{"compound": "H2IK", "space_group": "P21/m", "method": "SCAN+rVV10", "effective mass of electrons [m₀]": 0.48}
{"compound": "Ca2O7Sn2Sr", "space_group": "I4/mmm", "method": "PBEsol", "effective mass of electrons [m₀]": 0.34}
{"compound": "CuNa2O2Rb", "space_group": "I4/mmm", "method": "r2SCAN", "effective mass of electrons [m₀]": 0.71}
{"compound": "Li2S2Se2SiZn", "space_group": "C2", "method": "PBEsol", "effective mass of electrons [m₀]": 0.52}
{"compound": "K4PdPtS4", "space_group": "Cm", "method": "r2SCAN", "effective mass of electrons [m₀]": 0.96}
{"compound": "Br2CdO2PbSr", "space_group": "Cm", "method": "mTASK", "remark": "doubtful", "effective mass of electrons [m₀]": 0.86}
{"compound": "ordered Ga0.5Al0.5As0.75Sb0.25", "space_group": "Fmm2", "method": "PBEsol", "effective mass of electrons [m₀]": 0.13}
{"compound": "Al5N2P2As", "space_group": "Imm2", "method": "LDA", "effective mass of electrons [m₀]": 0.37}
{"compound": "AgGa3In2S4Se4", "space_group": "P2", "method": "PBEsol", "remark": "doubtful: the gap is so narrow that the bands may be inverted", "effective mass of electrons [m₀]": 0.13}
{"compound": "rock-salt SrO", "space_group": "Fm-3m", "system": "at 12 GPa", "observed": "SrO (Fm-3m) at ambient pressure: electron mass = 0.77 m_e (polaron, Hall mobility)", "method": "AM05", "effective mass of electrons [m₀]": 0.48}
{"compound": "Br4CsFr3I4", "space_group": "Amm2", "method": "r2SCAN", "effective mass of electrons [m₀]": 0.91}
{"compound": "ClCs3O4S", "space_group": "P-43m", "method": "vdW-DF2", "effective mass of electrons [m₀]": 0.42}
{"compound": "BrMg2N", "space_group": "R3m", "method": "PBEsol", "effective mass of electrons [m₀]": 0.18}
{"compound": "SrSeS", "space_group": "Cmcm", "method": "vdW-DF3-opt1", "effective mass of electrons [m₀]": 0.41}
{"compound": "Cd2Mg4S3Se3", "space_group": "P3m1", "method": "r2SCAN", "effective mass of electrons [m₀]": 0.21}
{"compound": "CuKTe", "space_group": "Cmcm", "method": "HSE03", "remark": "doubtful: it relaxed to a cell whose proportions differ from the given one's by over 8%", "effective mass of electrons [m₀]": 0.51}